Q: What does PBEsol give for the band of the Ge-Si stretch of SiH3 bonded to Ge (one mode per cell) at the reacting site after the step SiH3CH3(g) → SiH3* + CH3* (at neighbouring atoms of two dimers in one row (bare Ge and bare Ge)) on otherwise H-covered Si(001)-2×1 (2.4 nm² cell) (remark: not checked against measurements; the product may have lower forms; rough, from few k-points)?
A: The in-plane IR intensity per cell (x + y) is 0.4 km/mol.

Task: estimate the rev-vdW-DF2 result for the band of the Si-O stretch of OH bonded to Si (mixed with the motion of the slab's own bonds; symmetric Si-O stretch of OH bonded to Si; the lower in wavenumber of 2 such; one mode per cell) at the reacting site after the step O-H* + SiMe3Cl → O-SiMe3* + HCl on a-SiO2 terminated by OH at an areal density of 4.1 nm⁻² (1.5 nm² supercell) (remark: not checked against measurements; one small patch, and a learned potential made the glass; the product may have lower forms).
Answer: IR intensity per cell from the dynamic dipole normal to the surface 7.1 km/mol

Task: estimate the PBEsol result for the band of the C-H stretch of CH3 bonded to N (the lower in wavenumber of 2 such; 2 modes per cell) at the reacting site after the step N-H* + SiMe3(NMe2) → N-SiMe2(NMe2)* + CH4 on β-Si3N4(0001) with surface densities of 6.0 nm⁻² for NH2 and 6.0 nm⁻² for NH (1.5 nm² supercell) (remark: not checked against measurements; the product may have lower forms; rough, from few k-points).
Answer: in-plane IR intensity per cell (x + y) 73 km/mol

Task: estimate the PBEsol result for the band of the O-H stretch of hydrogen-bonded OH bonded to two Al (the higher in wavenumber of 2 such; 2 modes per cell) at the reacting site after the step O-H* + O-MoF5* → (O)2MoF4* + HF (earlier: MoF6 binds at O-H and loses F as HF) on hydroxyl-terminated α-Al2O3(0001) (15.3 μ-OH/nm²) (1.4 nm² supercell) (remark: not checked against measurements; the product may have lower forms; rough, from few k-points).
Answer: in-plane IR intensity per cell (x + y) 950 km/mol

Q: What does PBEsol give for the band of the torsion of OH2 bonded to Ga (the 2nd highest in wavenumber of 3 such; one mode per cell) on GaN(0001) covered by 3/4 ML OH + 1/4 ML H2O at Ga atop sites (1.0 nm² supercell) (remark: not checked against measurements; the slab has an unscreened polarization field; rough, from few k-points)?
A: The in-plane IR intensity per cell (x + y) is 180 km/mol.

Task: estimate the PBEsol result for the band of the symmetric N-C stretch of CH3 bonded to N (mixed with the rock of CH3 bonded to N; one mode per cell) at the reacting site after the step O-H* + SiMe2(NMe2)2 → O-SiMe2(NMe2)* + HNMe2 on hydroxylated m-HfO2(-111) surface (OH coverage: 2.3 nm⁻² terminal, 2.3 nm⁻² bridging) (1.3 nm² supercell) (remark: not checked against measurements; the product may have lower forms).
Answer: IR intensity per cell from the dynamic dipole normal to the surface 19 km/mol

Q: What does PBEsol give for the band of the symmetric N-H stretch of weakly hydrogen-bonded NH2 bonded to Al (4 modes per cell) at the reacting site before the step N-H* + Hf(NMe2)4 → N-Hf(NMe2)3* + HNMe2 on AlN(10-10) passivated with one NH2 group on every outermost Al and one H atom on every outermost N (0.9 nm² supercell) (remark: not checked against measurements)?
A: The IR intensity per cell from the dynamic dipole normal to the surface is 0.5 km/mol.

Task: estimate the r2SCAN+rVV10 result for the band of the in-plane vibration of H bonded to three Ru (the lower in wavenumber of 2 such; one mode per cell) at the reacting site after the step N2H4 → NHNH2* + H* (N2H4 dissociates at a bond to H) on bare (0001)-oriented Ru (1.0 nm² supercell) (remark: not checked against measurements; the product may have lower forms).
Answer: IR intensity per cell from the dynamic dipole normal to the surface 0.0 km/mol

Task: estimate the PBEsol result for the band of the umbrella of CH3 bonded to C (mixed with the wag of CH2 bonded to C and N; 3 modes per cell) at the reacting site after the step Ge-H* + Hf(NEtMe)4 → Ge-Hf(NEtMe)3* + HNEtMe on H-saturated Ge(100)-2×1 (two H per dimer, one on each Ge) (1.3 nm² supercell) (remark: not checked against measurements; the product may have lower forms).
Answer: IR intensity per cell from the dynamic dipole normal to the surface 18 km/mol

Q: What does rev-vdW-DF2 give for the band of the antisymmetric Hf-Cl stretch of Cl bonded to Hf (mixed with the skeletal bend at In bonded to six O; the higher in wavenumber of 2 such; one mode per cell) at the reacting site after the step O-H* + HfCl4 → O-HfCl3* + HCl on hydroxylated bixbyite In2O3(111), with 3.4 bridging OH per nm² (1.8 nm² cell) (remark: not checked against measurements; noisy force constants; the product may have lower forms; less sure, as it couples to atoms that were held)?
A: The IR intensity per cell from the dynamic dipole normal to the surface is 0.0 km/mol.

Q: What does PBEsol give for the band of the Ge-H stretch of GeH bonded to Ge and two Si (2 modes per cell) on hydrogen-covered (100) face of Si0.5Ge0.5 (2×1 phase, one H bound to each dimer atom) (1.2 nm² supercell) (remark: not checked against measurements; one random arrangement of the alloy; rough, from few k-points)?
A: The in-plane IR intensity per cell (x + y) is 77 km/mol.